Calculated properties

[PET-OMat-S (machine-learned potential)] Au3CuSn4 in P2/m: Hill-averaged shear modulus G_H = 23.58 GPa, VRH Young's modulus = 63.73 GPa, Poisson's ratio from the Hill-averaged bulk and shear moduli = 0.351, v_L (polycrystal) = 3.162 km s⁻¹, polycrystalline transverse sound velocity = 1.514 km s⁻¹, elastic Debye temperature θ_D = 178.8 K
[GFN1-xTB (tight binding)] Al5As5GaP in Cm, #8: Hill-averaged shear modulus G_H = 29.95 GPa, VRH Young's modulus = 78.00 GPa, Poisson's ratio from the Hill-averaged bulk and shear moduli = 0.302, calculated Vickers hardness (empirical relation) = 4.523 GPa, v_L (polycrystal) = 5.237 km s⁻¹, polycrystalline transverse sound velocity = 2.789 km s⁻¹
[PBEsol] KSnP in P63mc, on the lattice of KSnAs: Hill-averaged shear modulus G_H = 15.84 GPa, VRH Young's modulus = 38.12 GPa, elastic stiffness c11 = 49.90 GPa, elastic stiffness c12 = 10.20 GPa, elastic stiffness c13 = 10.40 GPa
[MACE-MPA-0 (machine-learned potential)] AlIn3P3Sb in R3m, #160: Hill-averaged shear modulus G_H = 27.24 GPa, VRH Young's modulus = 71.64 GPa, elastic stiffness c11 = 107.5 GPa, elastic stiffness c12 = 45.45 GPa, elastic stiffness c13 = 39.62 GPa, elastic stiffness c33 = 115.9 GPa
[MACE-MPA-0 (machine-learned potential)] GeO4Si in I-4m2, #119: Hill-averaged shear modulus G_H = 106.0 GPa, VRH Young's modulus = 265.7 GPa, elastic stiffness c11 = 355.3 GPa, elastic stiffness c12 = 103.4 GPa, elastic stiffness c13 = 116.8 GPa, elastic stiffness c33 = 246.2 GPa
[PET-OMat-S (machine-learned potential)] B20 CoGe in P213: Hill-averaged shear modulus G_H = 71.13 GPa, VRH Young's modulus = 183.7 GPa, elastic stiffness c11 = 220.6 GPa, elastic stiffness c12 = 109.7 GPa, elastic stiffness c44 = 83.99 GPa
[SevenNet-0+D3(BJ) (machine-learned potential)] In2GaAlO6 in R3: Hill-averaged shear modulus G_H = 71.60 GPa, VRH Young's modulus = 190.0 GPa, elastic stiffness c11 = 311.6 GPa, elastic stiffness c12 = 162.8 GPa, elastic stiffness c13 = 119.1 GPa, elastic stiffness c33 = 247.2 GPa
[PET-MAD-S 1.6 (machine-learned potential)] HfN5V2Zr2 in R-3m, #166: Hill-averaged shear modulus G_H = 137.3 GPa, VRH Young's modulus = 347.5 GPa, elastic stiffness c11 = 413.3 GPa, elastic stiffness c12 = 158.4 GPa, elastic stiffness c13 = 172.5 GPa, elastic stiffness c33 = 393.6 GPa
[MACE-MPA-0 (machine-learned potential)] Al2N5Sc3 in Immm, #71: Hill-averaged shear modulus G_H = 137.3 GPa, VRH Young's modulus = 340.5 GPa
[PET-OMat-S (machine-learned potential)] AlGaN2 in R3m: Hill-averaged shear modulus G_H = 114.9 GPa, VRH Young's modulus = 284.1 GPa, elastic stiffness c11 = 365.3 GPa, elastic stiffness c12 = 103.0 GPa, elastic stiffness c13 = 71.83 GPa, elastic stiffness c33 = 394.9 GPa
[SevenNet-0 (machine-learned potential)] CoHgPb4 in I422, #97: Hill-averaged shear modulus G_H = 5.94 GPa, VRH Young's modulus = 17.13 GPa, elastic stiffness c11 = 50.61 GPa, elastic stiffness c12 = 43.96 GPa, elastic stiffness c13 = 45.93 GPa, elastic stiffness c33 = 83.86 GPa
[PET-OMat-S (machine-learned potential)] AlCoRhTi in Pmmm, #47: Hill-averaged shear modulus G_H = 65.03 GPa, VRH Young's modulus = 173.4 GPa, Poisson's ratio from the Hill-averaged bulk and shear moduli = 0.333, v_L (polycrystal) = 5.971 km s⁻¹, polycrystalline transverse sound velocity = 2.987 km s⁻¹, elastic Debye temperature θ_D = 419.2 K
[MACE-MPA-0 (machine-learned potential)] InNi2Sn in Fm-3m, #225: Hill-averaged shear modulus G_H = 15.58 GPa, VRH Young's modulus = 44.61 GPa, Poisson's ratio from the Hill-averaged bulk and shear moduli = 0.432, v_L (polycrystal) = 3.763 km s⁻¹, polycrystalline transverse sound velocity = 1.302 km s⁻¹, elastic Debye temperature θ_D = 175.4 K
[SevenNet-l3i5 (machine-learned potential)] L12 Ga3Sc in Pm-3m, #221, constrained to the ScAl3 lattice: Hill-averaged shear modulus G_H = 19.86 GPa, VRH Young's modulus = 54.33 GPa, elastic stiffness c11 = 97.10 GPa, elastic stiffness c12 = 54.23 GPa, elastic stiffness c44 = 18.87 GPa, Poisson's ratio from the Hill-averaged bulk and shear moduli = 0.368
[PET-OMat-S (machine-learned potential)] HfNbSi2 in R-3m, #166: Hill-averaged shear modulus G_H = 39.52 GPa, VRH Young's modulus = 107.7 GPa, elastic stiffness c11 = 189.3 GPa, elastic stiffness c12 = 87.85 GPa, elastic stiffness c13 = 114.2 GPa, elastic stiffness c33 = 160.0 GPa
[PET-MAD-S 1.6 (machine-learned potential)] GeLi3 in Fm-3m, #225, constrained to the Li3Pb lattice: Hill-averaged shear modulus G_H = 11.98 GPa, VRH Young's modulus = 27.94 GPa, elastic stiffness c11 = 18.72 GPa, elastic stiffness c12 = 11.59 GPa, elastic stiffness c44 = 25.28 GPa, Poisson's ratio from the Hill-averaged bulk and shear moduli = 0.167